Computed values

When a neutral copper-on-silver antisite defect in VCuAg2Te4 in P-42m (32-atom cell) is calculated with r²SCAN, the mean outward shift of the defect site's first shell of neighbours is -0.158 Å and the largest shift of a host atom is 0.179 Å.
When a neutral vacancy on the antimony sublattice (site 1 of 3) in Ga2In6As5Sb3 in Cm (32-atom cell) is calculated with r²SCAN, the mean outward shift of the defect site's first shell of neighbours is -0.240 Å and the largest shift of a host atom is 0.826 Å.
We ran r²SCAN on a neutral vacancy on the calcium sublattice in Au2CaBaSb2 in P-3m1 (24-atom cell) and found that its mean outward shift of the defect site's first shell of neighbours is -0.025 Å and its largest shift of a host atom is 0.115 Å.
When a neutral O vacancy in ceria (CeO2) in Fm-3m (48-atom cell) is calculated with GGA-PBEsol, the mean outward shift of the defect site's first shell of neighbours is 0.164 Å and the largest shift of a host atom is 0.185 Å.
We ran r²SCAN on a neutral vacancy on the nitrogen sublattice (site 3 of 3) in B3N2P in C222 (24-atom cell) and found that its mean outward shift of the defect site's first shell of neighbours is 0.046 Å and its largest shift of a host atom is 0.329 Å.
We ran HSE on a neutral magnesium-on-zinc antisite defect (site 1 of 4) in Zn4CdMg2O7 in R3m (42-atom cell) and found that its mean outward shift of the defect site's first shell of neighbours is -0.010 Å and its largest shift of a host atom is 0.013 Å.
When a neutral vacancy on the oxygen sublattice in Lu2O2S in P-3m1 (30-atom cell) is calculated with HSE, the mean outward shift of the defect site's first shell of neighbours is 0.033 Å and the largest shift of a host atom is 0.038 Å.
We ran GGA-PBEsol on a neutral vacancy on the tin sublattice (site 1 of 3) in Sn3Ge3Se5Te in P3m1 (36-atom cell) and found that its mean outward shift of the defect site's first shell of neighbours is 0.053 Å and its largest shift of a host atom is 0.144 Å.
We ran GGA-PBEsol on a neutral sulfur-on-selenium antisite defect in Ga2In2S3Se3 in R3 (40-atom cell) and found that its mean outward shift of the defect site's first shell of neighbours is -0.077 Å and its largest shift of a host atom is 0.183 Å.
We ran r²SCAN on a neutral vacancy on the tellurium sublattice in ordered PbSe0.5Te0.5 in Pmmn (32-atom cell) and found that its mean outward shift of the defect site's first shell of neighbours is -0.132 Å and its largest shift of a host atom is 0.511 Å.
When a neutral vacancy on the hydrogen sublattice in H2Ti6O13 in C2/m (42-atom cell) is calculated with HSE, the mean outward shift of the defect site's first shell of neighbours is 0.162 Å and the largest shift of a host atom is 0.234 Å.
When a neutral antimony-on-phosphorus antisite defect (site 3 of 3) in In6P3As2Sb in P1 (36-atom cell) is calculated with r²SCAN, the mean outward shift of the defect site's first shell of neighbours is 0.201 Å and the largest shift of a host atom is 0.207 Å.
When a neutral vacancy on the indium sublattice in In2Ti6N in P-3m1 (27-atom cell) is calculated with r²SCAN, the mean outward shift of the defect site's first shell of neighbours is -0.009 Å and the largest shift of a host atom is 0.034 Å.
When a neutral vacancy on the sulfur sublattice (6-fold site) in HfCa6S8 in Fm-3m (30-atom cell) is calculated with r²SCAN, the mean outward shift of the defect site's first shell of neighbours is -0.011 Å and the largest shift of a host atom is 0.013 Å.
We ran r²SCAN on a neutral vacancy on the nitrogen sublattice (site 4 of 5) in Cr3Ti3CN5 in P3m1 (48-atom cell) (remark: not the ground state) and found that its mean outward shift of the defect site's first shell of neighbours is 0.034 Å and its largest shift of a host atom is 0.053 Å.
We ran r²SCAN on a neutral vacancy on the palladium sublattice (next to 4 Pd and 8 Pt) in Pd3Pt4Ir in C2/m (32-atom cell) and found that its mean outward shift of the defect site's first shell of neighbours is -0.052 Å and its largest shift of a host atom is 0.102 Å.
When a neutral vacancy on the aluminum sublattice (next to 4 Co and 4 Ir) in Al5Co4Ir in Cmmm (40-atom cell) is calculated with GGA-PBEsol, the mean outward shift of the defect site's first shell of neighbours is -0.030 Å and the largest shift of a host atom is 0.052 Å.
We ran r²SCAN on a neutral vacancy on the iron sublattice in Al3FeZr2 in R-3m (24-atom cell) (remark: doubtful: the result may have an error that comes from the set-up or the analysis) and found that its mean outward shift of the defect site's first shell of neighbours is -0.015 Å.
When a neutral vacancy on the iridium sublattice in IrTa2B2 in P4/mbm (30-atom cell) is calculated with r²SCAN, the mean outward shift of the defect site's first shell of neighbours is 0.049 Å and the largest shift of a host atom is 0.137 Å.
When a neutral vacancy on the gallium sublattice (site 3 of 4) in Ga2In2SSe3 in P1 (32-atom cell) is calculated with r²SCAN+D3(BJ), the mean outward shift of the defect site's first shell of neighbours is -0.259 Å and the largest shift of a host atom is 1.423 Å.
When a neutral antimony-on-phosphorus antisite defect in B4PAsSb2 in I-42m (40-atom cell) is calculated with HSE, the mean outward shift of the defect site's first shell of neighbours is 0.226 Å and the largest shift of a host atom is 0.226 Å.
When a neutral vacancy on the ruthenium sublattice in RuCrTa2 in Fm-3m (32-atom cell) is calculated with r²SCAN, the mean outward shift of the defect site's first shell of neighbours is -0.073 Å and the largest shift of a host atom is 0.073 Å.
We ran r²SCAN on a neutral palladium-on-zinc antisite defect (4-fold site) in Zn3Pd2Sr2 in C2/m (28-atom cell) and found that its mean outward shift of the defect site's first shell of neighbours is 0.143 Å and its largest shift of a host atom is 0.144 Å.
We ran r²SCAN on a neutral vacancy on the titanium sublattice in Ti6NO in R-3 (32-atom cell) and found that its mean outward shift of the defect site's first shell of neighbours is -0.008 Å and its largest shift of a host atom is 0.117 Å.
When a neutral gallium-on-hafnium antisite defect in Hf2GaRbO6 in P4/mmm (30-atom cell) is calculated with r²SCAN, the mean outward shift of the defect site's first shell of neighbours is -0.043 Å and the largest shift of a host atom is 0.076 Å.
We ran r²SCAN on a neutral tin-on-gold antisite defect (10-fold site) in SnCu2Au2 in I4mm (25-atom cell) and found that its mean outward shift of the defect site's first shell of neighbours is 0.057 Å and its largest shift of a host atom is 0.166 Å.
When a neutral yttrium-on-indium antisite defect (site 2 of 2) in In2YCsCl6 in R3 (30-atom cell) is calculated with r²SCAN, the mean outward shift of the defect site's first shell of neighbours is -0.360 Å and the largest shift of a host atom is 0.729 Å.
When a neutral vacancy on the antimony sublattice (site 4 of 4) in In3AsSb2 in P3m1 (36-atom cell) is calculated with r²SCAN, the mean outward shift of the defect site's first shell of neighbours is -0.513 Å and the largest shift of a host atom is 0.973 Å.
When a neutral vacancy on the platinum sublattice in AgPt2Mo9 in P2/m (24-atom cell) is calculated with r²SCAN, the mean outward shift of the defect site's first shell of neighbours is -0.049 Å and the largest shift of a host atom is 0.069 Å.
When a neutral sulfur-on-palladium antisite defect in PdGeS in Pca21 (24-atom cell) is calculated with r²SCAN, the mean outward shift of the defect site's first shell of neighbours is 0.142 Å and the largest shift of a host atom is 0.204 Å.
We ran r²SCAN on a neutral vacancy on the tin sublattice (next to 2 Si and 2 Sn) in ordered Si0.5Ge0.125Sn0.375 in Cmm2 (32-atom cell) and found that its mean outward shift of the defect site's first shell of neighbours is -0.345 Å and its largest shift of a host atom is 0.575 Å.
We ran r²SCAN on a neutral vacancy on the cobalt sublattice (next to 8 Co and 4 Pd) in PdCo3 in P4/mmm (32-atom cell) and found that its mean outward shift of the defect site's first shell of neighbours is -0.010 Å and its largest shift of a host atom is 0.043 Å.